First-principles data

Within GGA-PBEsol, SrMg2SbBi (space group P3m1) (remark: without LO-TO splitting) is found to have a highest Γ-point phonon frequency of 233 1/cm.
MgCdSSe (space group P63mc) was studied in BEEF-vdW (remark: without LO-TO splitting), where its highest Γ-point phonon frequency equals 328 1/cm.
Within PET-MAD-S 1.6 (machine-learned potential), TiNbMoCu (space group F-43m) (remark: without LO-TO splitting) is found to have a highest Γ-point phonon frequency of 237 1/cm.
Within GGA-PBEsol, B3As2Sb (space group Imm2) (ε_biax = -1.2% in the (010) plane) (remark: without LO-TO splitting) is found to have a highest Γ-point phonon frequency of 701 1/cm.
Within r²SCAN, InLuSe2 (space group R3m) (ε_biax = +0.5% in the (0001) plane) (remark: without LO-TO splitting) is found to have a highest Γ-point phonon frequency of 167 1/cm.
Within PET-OMAD-S (machine-learned potential), ordered InAs0.2Sb0.8 (space group R3m) (constrained to the Ga5AsSb4 lattice) (remark: without LO-TO splitting) is found to have a highest Γ-point phonon frequency of 260 1/cm.
Al3InP3As (space group Pmm2) was studied in PET-OMAD-S (machine-learned potential) (remark: without LO-TO splitting), where its highest Γ-point phonon frequency equals 437 1/cm.
AlIn2As2Sb (space group P3m1) was studied in LDA (remark: without LO-TO splitting), where its highest Γ-point phonon frequency equals 314 1/cm.